DFT results

According to r2SCAN+rVV10, Y8Sn3BiTe4 [R-3m] has an electronic density of states at the Fermi level N(E$_F$) of 0.18 per eV per atom.
According to DFT-r2SCAN, A-site-ordered perovskite NaCu$_3$V$_4$O$_{12}$ has an electronic density of states at the Fermi level N(E$_F$) of 0.24 per eV per atom.
According to DFT-r2SCAN, LaScGa [Cmcm] has an electronic density of states at the Fermi level N(E$_F$) of 0.57 per eV per atom.
At the DFT-r2SCAN level, Mg$_5$NiRh$_4$ [P4/mmm] shows an electronic density of states at the Fermi level N(E$_F$) of 0.43 per eV per atom.
At the r2SCAN+rVV10 level, zirconium(III) iodide (ZrI$_3$) [P6$_3$/mcm] shows an electronic density of states at the Fermi level N(E$_F$) of 0.35 per eV per atom.
According to DFT-r2SCAN, TiNiPdIn [F-43m] has an electronic density of states at the Fermi level N(E$_F$) of 0.86 per eV per atom.
At the DFT-r2SCAN level, Nb$_3$V$_2$W$_4$ [P-3m1] shows an electronic density of states at the Fermi level N(E$_F$) of 0.83 per eV per atom.
According to DFT-r2SCAN, Ba$_2$BiO$_4$ [I4/mmm] has an electronic density of states at the Fermi level N(E$_F$) of 0.11 per eV per atom.
At the DFT-r2SCAN level, Pd$_2$VSe$_4$ [C2/m] shows an electronic density of states at the Fermi level N(E$_F$) of 0.52 per eV per atom.
At the r2SCAN+rVV10 level, FeNb3Se10 [Pm] shows an electronic density of states at the Fermi level N(E$_F$) of 0.29 per eV per atom.
According to DFT-r2SCAN, LaPt$_2$GeSb [P2$_1$/m] has an electronic density of states at the Fermi level N(E$_F$) of 0.38 per eV per atom.
According to DFT-r2SCAN, Rh$_2$VAl [I4/mmm] has an electronic density of states at the Fermi level N(E$_F$) of 0.45 per eV per atom.
At the DFT-r2SCAN level, Mg$_5$PtIn [P4/mmm] shows an electronic density of states at the Fermi level N(E$_F$) of 0.33 per eV per atom.
According to DFT-r2SCAN, Ti5Mn4Al [P4/mmm] has an electronic density of states at the Fermi level N(E$_F$) of 0.67 per eV per atom.
At the DFT-r2SCAN level, Sc$_5$Rh$_6$In [Cmmm] shows an electronic density of states at the Fermi level N(E$_F$) of 0.23 per eV per atom.
According to DFT-r2SCAN, Cu$_{13}$Ge$_2$ [P-1] has an electronic density of states at the Fermi level N(E$_F$) of 0.26 per eV per atom.
At the DFT-r2SCAN level, PtCuAl$_3$ [P2$_1$/m] shows an electronic density of states at the Fermi level N(E$_F$) of 0.28 per eV per atom.
At the DFT-r2SCAN level, Mg$_2$Cu$_2$Ga [Immm] shows an electronic density of states at the Fermi level N(E$_F$) of 0.28 per eV per atom.
According to DFT-r2SCAN, Hf$_{27}$P$_{16}$ [Immm] has an electronic density of states at the Fermi level N(E$_F$) of 0.41 per eV per atom.
According to DFT-r2SCAN, Sr$_2$Ca [I4/mmm] has an electronic density of states at the Fermi level N(E$_F$) of 0.83 per eV per atom.
According to DFT-r2SCAN, Fe2RhAu [P4/mmm] has an electronic density of states at the Fermi level N(E$_F$) of 0.62 per eV per atom.
At the DFT-r2SCAN level, Zr$_6$Ru$_5$Pt [Immm] shows an electronic density of states at the Fermi level N(E$_F$) of 0.61 per eV per atom.
At the DFT-r2SCAN level, Ca$_3$Pt$_2$Zn$_2$P$_4$ [P-3m1] shows an electronic density of states at the Fermi level N(E$_F$) of 0.23 per eV per atom.
According to DFT-r2SCAN, ScIr$_2$Si$_2$ [P4/nmm] has an electronic density of states at the Fermi level N(E$_F$) of 0.44 per eV per atom.
At the DFT-r2SCAN level, Sc$_3$Co$_2$Ge$_3$ [Cmcm] shows an electronic density of states at the Fermi level N(E$_F$) of 0.35 per eV per atom.
At the DFT-r2SCAN level, Ta$_5$Si$_3$N [P6$_3$/mcm] shows an electronic density of states at the Fermi level N(E$_F$) of 0.33 per eV per atom.
At the DFT-r2SCAN level, ScNi$_3$Al$_9$ [R32] shows an electronic density of states at the Fermi level N(E$_F$) of 0.17 per eV per atom.
According to DFT-r2SCAN, Hf$_3$NbB$_4$ [Amm2] has an electronic density of states at the Fermi level N(E$_F$) of 0.38 per eV per atom.
According to DFT-r2SCAN, CaIrSi$_3$ [I4mm] has an electronic density of states at the Fermi level N(E$_F$) of 0.37 per eV per atom.
According to DFT-r2SCAN, Pd$_6$Ag$_5$Sb [Immm] has an electronic density of states at the Fermi level N(E$_F$) of 0.26 per eV per atom.
At the DFT-r2SCAN level, Ba$_5$Ga$_2$Ge [I4/mcm] shows an electronic density of states at the Fermi level N(E$_F$) of 0.47 per eV per atom.
At the DFT-r2SCAN level, TaMn$_3$ [P3m1] shows an electronic density of states at the Fermi level N(E$_F$) of 0.62 per eV per atom.